Calculated properties

Sn2Ge3Si3 (space group Cm, no. 8) / GFN1-xTB (tight binding) / Voigt–Reuss–Hill shear modulus: 30.37 GPa / Hill-averaged Young's modulus: 80.14 GPa / highest Γ-point phonon frequency of the simulation cell: 371.2 1/cm / mixing energy relative to Ge5Si3 and Sn5Si3 in the Cm structure: -159.2 meV atom⁻¹ / Poisson's ratio (Hill): 0.319 / Vickers hardness predicted by an empirical model: 4.586 GPa
In3BN4 (space group P-43m, no. 215) / GFN1-xTB (tight binding) / Voigt–Reuss–Hill shear modulus: 42.63 GPa / Hill-averaged Young's modulus: 113.0 GPa / single-crystal elastic constant C11: 154.8 GPa / single-crystal elastic constant C12: 83.78 GPa / single-crystal elastic constant C44: 48.14 GPa / Poisson's ratio (Hill): 0.325
ScHfP2 (space group P4/mmm) / SevenNet-0 (machine-learned potential) / Voigt–Reuss–Hill shear modulus: 53.88 GPa / Hill-averaged Young's modulus: 141.4 GPa / single-crystal elastic constant C11: 195.9 GPa / single-crystal elastic constant C12: 134.6 GPa / single-crystal elastic constant C13: 50.02 GPa / single-crystal elastic constant C33: 268.0 GPa
CaHgBr2 (space group R-3m, no. 166) / DFT (LDA) / Voigt–Reuss–Hill shear modulus: 7.22 GPa / Hill-averaged Young's modulus: 18.71 GPa / single-crystal elastic constant C11: 30.22 GPa / single-crystal elastic constant C12: 8.86 GPa / single-crystal elastic constant C13: 9.86 GPa
LaLuTa2O8 (space group C2, no. 5) / SevenNet-l3i5 (machine-learned potential) / Voigt–Reuss–Hill shear modulus: 59.26 GPa / Hill-averaged Young's modulus: 155.9 GPa / highest Γ-point phonon frequency of the simulation cell: 786.3 1/cm / mixing energy relative to LuTaO4 and LaTaO4 in the C2/c structure: 21.76 meV atom⁻¹ / Poisson's ratio (Hill): 0.316 / polycrystalline P-wave velocity: 5.076 km s⁻¹
LuAgF4 (space group P4/mmm, no. 123) / PET-MAD-S 1.6 (machine-learned potential) / Voigt–Reuss–Hill shear modulus: 42.23 GPa / Hill-averaged Young's modulus: 110.3 GPa / single-crystal elastic constant C11: 173.3 GPa / single-crystal elastic constant C12: 76.80 GPa / single-crystal elastic constant C13: 53.74 GPa / single-crystal elastic constant C33: 143.7 GPa
RuCo4Al5 (space group P4/mmm, no. 123) / MACE-MPA-0 (machine-learned potential) / Voigt–Reuss–Hill shear modulus: 113.6 GPa / Hill-averaged Young's modulus: 283.3 GPa / single-crystal elastic constant C11: 303.0 GPa / single-crystal elastic constant C12: 127.6 GPa / single-crystal elastic constant C13: 124.6 GPa / single-crystal elastic constant C33: 319.4 GPa
Mg2ZnNi (space group P4/mmm, no. 123) / PET-OMat-S (machine-learned potential) / Voigt–Reuss–Hill shear modulus: 32.10 GPa / Hill-averaged Young's modulus: 83.56 GPa / single-crystal elastic constant C11: 130.3 GPa / single-crystal elastic constant C12: 14.85 GPa / single-crystal elastic constant C13: 64.79 GPa / single-crystal elastic constant C33: 81.26 GPa